Calculated properties

When TaSi2P4 (space group R3m) is calculated with optB86b-vdW, the volume is 19.1 Å³ per atom.
When Be9Sn4Te13 (space group P3m1) is calculated with r2SCAN+rVV10, the energy of formation is -0.33 eV per atom.
We ran DFT-r2SCAN on the Ni2Cr2Ge2O9 (10-12) surface (space group P-3c1) and found that its surface energy is 1.79 J/m².
We ran HSEsol on KInGaAlS4 (space group C2/c) and found that its computed least direct gap is 2.35 eV, its density is 3.23 g/cm³ and its energy above competing phases is 39 meV/atom.
When Ca2SnTeO7 (space group Imma) (start: r²SCAN, carriers: holes) is calculated with G₀W₀@r2SCAN, the hole mass by G0W0, in the lightest direction is 1.23 mₑ, the hole mass by G0W0, in the heaviest direction is 6.03 mₑ, the assured density-of-states mass of the holes by G0W0 is 2.72 mₑ, the complexity factor of the holes by G0W0 is 2.4 and the assured complexity factor of the holes by G0W0 is 2.2.
When the (113) surface plane of titanium tin oxide (Ti2SnO5) (space group Cmcm) is calculated with DFT-r2SCAN, the surface energy is 0.31 J/m².
We ran DFT-r2SCAN on yttrium tin boride (Y3SnB) (space group Pm-3m) (spin polarization neglected) and found that its energy of formation is -0.60 eV per atom.
When Cs2SiP2 (space group Ibam) is calculated with DFT-r2SCAN, the net moment is 0.00 μB per atom.
When K6NaMg7H8F13 (space group Pmm2) is calculated with DFT-r2SCAN, the net moment is 0.00 μB per atom.
When neodymium palladium platinum oxide (Nd2PdPtO5) (space group Pm) is calculated with DFT-r2SCAN, the volume is 13.6 Å³ per atom.
We ran DFT-r2SCAN on magnesium niobium oxide (Mg3Nb2O8) (space group C2/m) and found that its lattice thermal conductivity in its best direction at 300 K by the Boltzmann equation in r2SCAN is 11.59 W/(m K) and its ratio of the lattice thermal conductivity to the linear expansion at 300 K in r2SCAN is 1.41 MW/m.
When In3Ir4Sb3Te6 (space group R3) is calculated with DFT-r2SCAN, the volume is 26.1 Å³ per atom.
When KSnBi (space group R3m) is calculated with DFT-r2SCAN, the energy of formation is -0.36 eV per atom.
We ran phonons at Γ and the response to a field (r2SCAN+rVV10) on HgIn4P4S (space group R3m) and found that its static permittivity, as AMSET was given it is 14.4 and its polar phonon's effective energy is 20 meV.
We ran r2SCAN+U with independent particles and HSE06's gap, where absorption reaches 1 per μm on lithium palladium chromium oxide (LiPdCrO4) (space group P4122) (gap: HSE06, wavelength: 589, thickness: 200) and found that its photon energy at which absorption reaches 1 per μm is 2.90 eV.
We ran DFT-r2SCAN on the (121) surface of LaGaGeO5 (space group Pbam) and found that its surface energy is 1.07 J/m².
We ran DFT-r2SCAN on magnesium hafnium aluminum boride (Mg2HfAlB8) (space group P6/mmm) and found that its volume is 9.4 Å³ per atom.
We ran r2SCAN+rVV10 on ruarsite (RuAsS) (space group P21/c) and found that its shear modulus is 117 GPa and its Young's modulus is 285 GPa.
When HfPd4Al intermetallic (space group I4/mmm) (spin-orbit: if heavy) is calculated with Ziman's formula (on r2SCAN's electron-phonon coupling, with PBEsol's spin-orbit correction), the rise of the phonon-limited resistivity with temperature at 300 K in r2SCAN, with any correction for spin-orbit coupling is 0.361 % per K.
When RbCrTiV2O8 (space group Cm) is calculated with DFT-r2SCAN, the volume is 11.4 Å³ per atom.
We ran Boltzmann equation in PET-MAD, on a structure that the potential relaxed and DFT didn't on Lu5Mo2O12 (space group C2/m) (temperature: 300) and found that its mean lattice thermal conductivity at 300 K by the Boltzmann equation in a learned potential is 4.58 W/(m K), its lattice thermal conductivity in its best direction at 300 K by the Boltzmann equation in a learned potential is 5.27 W/(m K), its lattice thermal conductivity in its worst direction at 300 K by the Boltzmann equation in a learned potential is 3.32 W/(m K), its ratio of the best direction's lattice thermal conductivity to the worst's at 300 K by the Boltzmann equation in a learned potential is 1.59, its mean lattice thermal conductivity with one isotope of each element at 300 K by the Boltzmann equation in a learned potential is 4.60 W/(m K) and its mean width of the phonons, as a share of their frequency, at 300 K by the Boltzmann equation in a learned potential is 2.18 %.
When zinc gallium hafnium nitride (ZnGa3HfN5) (space group R3m) (temperature: 300) is calculated with Boltzmann equation in r2SCAN+rVV10, the mean lattice thermal conductivity in r2SCAN with dispersion forces at 300 K is 23.7 W/(m K), the lattice thermal conductivity in its worst direction at 300 K by the Boltzmann equation in r2SCAN is 11.33 W/(m K), the ratio of the best direction's lattice thermal conductivity to the worst's at 300 K by the Boltzmann equation in r2SCAN is 2.63, the mean width of the phonons, as a share of their frequency, at 300 K by the Boltzmann equation in r2SCAN is 1.24 % and the share of the lattice thermal conductivity that is tunnelling between modes at 300 K by the Boltzmann equation in r2SCAN is 0.69 %.
We ran Boltzmann equation in r2SCAN on MgZr(BO3)2 (space group R-3) (temperature: 300) and found that its mean lattice thermal conductivity at 300 K by the Boltzmann equation in r2SCAN is 9.06 W/(m K), its lattice thermal conductivity in its worst direction at 300 K by the Boltzmann equation in r2SCAN is 7.73 W/(m K), its ratio of the best direction's lattice thermal conductivity to the worst's at 300 K by the Boltzmann equation in r2SCAN is 1.26, its mean width of the phonons, as a share of their frequency, at 300 K by the Boltzmann equation in r2SCAN is 1.26 % and its share of the lattice thermal conductivity that is tunnelling between modes at 300 K by the Boltzmann equation in r2SCAN is 3.20 %.
When CrAlB (space group Cmcm) is calculated with DFT-r2SCAN, the bulk modulus is 206 GPa.